DFT results

formula & symmetry & system & method & remark & result & measured \\
\hline
ψ-Au3In2 & - & - & r2SCAN meta-GGA & doubtful: it includes the strain energy of another functional's geometry & ΔE_f -0.21 eV atom⁻¹ & - \\
rhombohedral ordered Cd0.5Mg0.5CS3 & R-3, no. 148 & (0001) plane strained biaxially by -0.5% & GGA-PBE & - & mean atomic volume 19.7 Å³/atom & - \\
hexagonal BP & P-6m2, no. 187 & - & GGA-PBE & doubtful: it includes the strain energy of another functional's geometry & ΔE_f 0.88 eV atom⁻¹ & BP (cubic, F-43m): formation enthalpy = -27.6 kcal/mol (298 K) \\
rhombohedral Cs4ZrGeCl12 & R-3m, no. 166 & - & PET-OMat-S (machine-learned potential) & - & mean atomic volume 33.8 Å³/atom & - \\
GaS & P63mc & on the lattice of GaSe & PBE+D3(BJ) & - & harmonic average of the effective mass of holes over crystal directions 0.529 m0 & - \\
orthorhombic ordered WGe0.5Si1.5 & Amm2, no. 38 & (100) plane strained biaxially by -1.5% & PBE+SOC & - & calculated electronic band gap 0.00 eV & - \\
ordered W0.5Mo0.5Se2 & - & two-dimensional crystal & HSE03 & - & calculated electronic band gap 1.80 eV & - \\
MgSnSTe & P4/mmm & - & GGA-PBEsol & without LO-TO splitting & top zone-centre optical mode 212 cm-1 & - \\
monoclinic ordered ZnGe0.5Si0.5N2 & P21, no. 4 & +3% equibiaxial strain in (001), other strain components zero & MACE-MPA-0 (machine-learned potential) & - & strain energy 25.30 meV atom⁻¹; mean in-plane stress σ_∥ (positive = tensile) 11.35 GPa & - \\
hexagonal ZrRuP & - & - & GGA-PBEsol & - & ΔE_f -1.21 eV atom⁻¹ & - \\
orthorhombic FePd2Pt & Fmmm, no. 69 & antiferromagnetic order between adjacent (100) planes & GGA-PBE & - & mean atomic volume 14.7 Å³/atom & - \\
CsLiNb2O6 & R3 & - & MACE-MPA-0+D3(BJ) (machine-learned potential) & - & compression modulus 49 GPa & - \\
trigonal ordered Ga0.5Al0.5As0.5Sb0.5 & P3m1, no. 156 & - & r2SCAN meta-GGA & - & calculated electronic band gap 0.69 eV & - \\
tetragonal Hf2Co2Ga & P4/mbm, no. 127 & - & GGA-PBE & - & magnetic moment 0.00 μ_B/atom & - \\
lonsdaleite (C) & P63/mmc, no. 194 & - & GFN1-xTB (tight binding) & - & compression modulus 529 GPa & C (diamond, Fd-3m): bulk modulus = 446 GPa \\
trigonal In5ScN6 & P31m, no. 157 & - & GGA-PBEsol & - & average electron effective mass 0.13 m0 & - \\
hexagonal ZnS & P63mc, no. 186 & (0001) plane strained biaxially by +1.5% & GGA-PBEsol & - & harmonic average of the effective mass of holes over crystal directions 0.364 m0; strain energy 3.726 meV atom⁻¹; mean in-plane stress σ_∥ (positive = tensile) 2.309 GPa & unstrained ZnS (phase not stated): hole mass = 0.59 m_e \\
Pb2CuH6 & I4/mmm & - & r2SCAN meta-GGA & - & mean atomic volume 10.9 Å³/atom & - \\
ZrSn2S6 & - & two-dimensional crystal & GGA-PBE & - & calculated electronic band gap 0.91 eV & - \\
B1 LuS & - & - & RPBE & - & density of states N(E) averaged over approximately E_F ± 0.2 eV 0.439 states/eV per atom; Fermi-surface average of v_F 8.773 10⁵ m/s & - \\
Bi2S3 & - & two-dimensional crystal, isotropic in-plane strain of +2% & SCAN & - & calculated minimum direct band gap 1.584 eV & - \\
trigonal Ta2W2MoN5 & P3m1, no. 156 & (0001) plane strained biaxially by +0.8% & GGA-PBE & doubtful: the k-mesh, or the interpolation on it, may be too coarse & density of states N(E) averaged over approximately E_F ± 0.2 eV 0.399 states/eV per atom & - \\
1T-TiSSe & P3m1, no. 156 & - & rVV10 & - & density 4.172 g/cm3; mean NN distance 2.486 angstrom; unit cell dimension a 3.506 angstrom; lattice parameter c 5.941 angstrom; average Ti-site bond length (6 nearest neighbors) 2.514 angstrom & - \\
TaWCN & R3m & - & WC & doubtful: it includes the strain energy of another functional's geometry & ΔE_f -0.42 eV atom⁻¹ & - \\